Computed values

With transition-state theory on r2SCAN+rVV10, we obtain for the reaction O-H* + Hf(MeCp)2Me2 → O-Hf(MeCp)2Me* + CH4 (Hf(MeCp)2Me2 = dimethylbis(methylcyclopentadienyl)hafnium) at a full inhibitor layer of (dimethylamino)trimethylsilane (bound by SiMe3(NMe2) + H* → SiC3H9* + C2H7N; 2.8 per nm²) on amorphous SiO₂ with 4.1 OH/nm² (surface cell area 1.45 nm², p = 10 Pa) (remark: not checked against measurements; a spectator ligand has slipped on or left its metal; from a constrained structure, not a true saddle; one patch of a glass that a learned potential made; the slab has a lower form; with estimated vibrations) a log10 of the net rate per site in s⁻¹, ignoring competing reactions (150 °C) of -23.1, a log10 of the net rate per site in s⁻¹, ignoring competing reactions (250 °C) of -19.2 and a log10 of the net rate per site in s⁻¹, ignoring competing reactions (350 °C) of -16.5.
Calculations on the gas-phase reaction Ta(tBu)Cl4 → TaCl4 + tBu with a collision-limit estimate on PBE0-D3(BJ) (remark: not checked against measurements) yield a log10 of an upper bound on the high-pressure rate constant in s⁻¹ (200 °C) of 1.6, a log10 of an upper bound on the high-pressure rate constant in s⁻¹ (300 °C) of 4.7 and a log10 of an upper bound on the high-pressure rate constant in s⁻¹ (400 °C) of 6.9.
Calculations on interstitial H in rutile SnO2 [P42/mnm] (charge +1, Cs symmetry, atom: the defect's H, with 1 O as neighbours) with r2SCAN yield an on-site force constant (stiffest axis, with all other atoms held) of 39.4 eV/Å², an on-site force constant (middle axis, with all other atoms held) of 4.91 eV/Å², an on-site force constant (softest axis, with all other atoms held) of 2.51 eV/Å² and a harmonic zero-point energy with H less that with D of 92 meV.
Calculations on gaseous Ni(PMe3) (name: (trimethylphosphine)nickel) with r2SCAN-D4//ωB97X-D3(BJ) (remark: a ground state's spin is unsure) yield an electronic energy of the triplet relative to the singlet of 0.41 eV.
With RPBE, we obtain for Co substituting for Si at the coincidence interface of Si-terminated CoSi2(111) with β-Si3N4(0001) (one antisite atom per 0.49 nm², matched at 4:1 surface cells, rotated by 0°, Si3N4 strained by -1.2% and -1.2%) (remark: not checked against measurements; an idealized interface, with no sites tried inside the Si3N4; the antisite atom relaxes over 1 Å off that site) a segregation energy from a substitutional site in bulk CoSi2 (negative if bound) (most stable site) of -0.27 eV.
With PBEsol ΔSCF on HSE06 geometries, we obtain for an O atom (bonded to 3 Al at 1.76 to 1.90 Å; 4.1 Å from the defect's centre; 2.8 Å into the amorphous Al2O3 from the interface) at an O vacancy (charge 0; 5.8 Å into the amorphous Al2O3 from the interface) in a stack of cation-terminated In₀.₅Ga₀.₅As(001)/Al₂O₃ heterostructure (remark: atoms' shifts narrowly missed their lab check; one small model of the interface; the alloy is an ordered stand-in) a core-level O 1s binding-energy shift (relative to the mean line inside the amorphous Al2O3 without the defect) of -0.57 eV, an initial-state part of the O 1s shift (relative to the mean line inside the amorphous Al2O3 without the defect) of -0.34 eV and a final-state (screening) part of the O 1s shift (relative to the mean line inside the amorphous Al2O3 without the defect) of -0.23 eV.
Calculations on hcp Ru Σ7 (213̄0)[0001] symmetrical tilt grain boundary with Ni impurity (solute coverage of one atom per 0.61 nm²) with PBEsol (remark: only its sign in r2SCAN was checked against measurements; the host has moments that may be an artifact) yield a Rice-Wang change in the work of separation per solute atom (negative if embrittling) (solute at its most stable site on either fracture surface) of -0.46 eV.
With binary-encounter-Bethe (BEB) theory on Hartree-Fock orbitals with an ωB97M-V threshold, we obtain for gaseous Ir(SiH3)(CO)3 (name: tricarbonyl(silyl)iridium) (remark: not checked against measurements; Hartree-Fock's electronic state may differ from DFT's) a total electron-impact ionization cross section at 70 eV of 17.1 Å², a total electron-impact ionization cross section at 100 eV of 17.0 Å², a total electron-impact ionization cross section at 200 eV of 14.0 Å², a total electron-impact ionization cross section at 500 eV of 8.47 Å² and a total electron-impact ionization cross section at 1000 eV of 5.21 Å².
With PBEsol, we obtain for polar orthorhombic (Pca21) HfO2 with Al on 12.5% of the cation sites and compensating vacancies on 3.12% of the O sites ((001) film at 0% biaxial strain, one quasi-random Hf28Al4O62 cell, single domain, axis 1 the long one and 3 along the polarization as counted from fluorite) (remark: not checked against measurements; a more distorted form of the stress-free polar phase is lower) a piezoelectric constant d33,f of a clamped film (along its normal) of -7.05 pm/V.
Calculations on a Zn atom (bonded to 3 O; to 4 O without the defect; 2.37 Å from the defect) at an O vacancy holding two H (charge 0; as two H on metals; the missing O was bonded to 2 In and 2 Zn; nearest metals Zn at 1.9 Å, In at 2.2 Å, Zn at 2.5 Å, In at 2.5 Å and Zn at 3.0 Å) in amorphous In-Ga-Zn oxide (In:Ga:Zn = 3:1:1) with r2SCAN (remark: not checked against measurements; a learned potential made the glass; with the core hole its sign may differ) yield an initial-state Zn 1s binding-energy shift (relative to its element's mean in the defect-free film) of 0.69 eV and an initial-state Zn 1s binding-energy shift (relative to the same atom without the defect) of 0.77 eV.
With TASK, we obtain for O_i point defect near the SiO₂-on-Si₃N₄ interface (1.9 Å inside a-SiO₂ from interface 1, Si coordination number 2 (q = +2) and 2 (q = -2)) (remark: one site in one model; includes a wider rearrangement of the stack; the defect moves or rebonds away from this site; not converged with the cell's size; the same calculation in HSE06 missed its lab check) a transition level above valence band of amorphous Si3N4 (+1/0) of 0.52 eV.
With r2SCAN+rVV10//rev-vdW-DF2, we obtain for the decomposition of surface-bound BF₂ to surface-bound BF and fluorine adatom on Ir(211) (remark: the same calculation in rev-vdW-DF2 missed its lab check) an activation barrier from the adsorbed reactant of 0.76 eV.
With r2SCAN+rVV10, we obtain for a surface Ni atom (bonded to 4 Si, and to 2 C of the adsorbate; 0.2 Å above the adsorbate-free surface's top heavy atom) beside intact adsorbed aniline on bare (010) surface of NiSi (space group Pnma, b < a and b < c) (adsorbed at a surface density of 0.89 × 10¹⁴ per cm²) (remark: the thin slab distorts; the surface is metastable, as it has a lower form) a shortest bond length Ni-Si of 2.25 Å, a longest bond length Ni-Si of 2.36 Å, a shortest bond length Ni-C (to the adsorbate) of 2.11 Å and a longest bond length Ni-C (to the adsorbate) of 2.21 Å.
With HSE06 on r2SCAN geometries, we obtain for a Ga atom (neighbours O at 1.84, 1.85, 1.88 and 1.92 Å; nearest metal Ga at 2.94 Å; 2.39 Å from the defect) at an O vacancy (charge +2; the missing O was bonded to 1 In and 3 Ga; nearest metals In at 2.0 Å, Ga at 2.2 Å, Ga at 2.4 Å, Ga at 2.8 Å and Ga at 3.3 Å) in In-Ga-O in the amorphous phase (In:Ga at. ratio 1:5) (remark: such values missed their lab check; a learned potential made the glass; includes a lasting rearrangement of the glass) a quadrupole coupling C_Q of ⁷¹Ga of 27.8 MHz and a field-gradient asymmetry η of 0.18.
With scalar-relativistic r2SCAN, we obtain for an isolated pair of neutral Hf and Ir atoms (lowest electronic state found, the interaction energy over the bare nuclei's repulsion) (remark: not checked against measurements) a screening function (0.45 Å apart) of 0.0413, a screening function (0.5 Å apart) of 0.0323, a screening function (0.6 Å apart) of 0.0196, a screening function (0.7 Å apart) of 0.0123, a screening function (0.8 Å apart) of 0.00795 and a screening function (0.9 Å apart) of 0.00517.
With optB88-vdW//r2SCAN+rVV10, we obtain for the reaction MoO2Br2 → MoO2Br2* (in which the surface's Si-N bond parts) at a full inhibitor layer of acetic acid (bound by AcOH + NH2* → C2H3O2* + NH3; 4.3 per nm²), less one molecule per cell, on amorphous Si₃N₄ with surface densities of 4.3 NH₂ and 4.3 NH per nm² (1.16 nm² of surface per supercell) (remark: not checked against measurements; its edge-sharing tetrahedra may be unusually reactive; one patch of a glass that a learned potential made; the slab has a lower form) a transition-state energy (relative to the separated reactants) of -0.30 eV, an activation barrier (from the adsorbed state) of 1.01 eV, a shift of the transition-state energy by the inhibitor (inhibited less uninhibited surface, each at its best site) of -0.02 eV and a reaction energy (from the separated reactants to the adsorbed products) of -1.28 eV.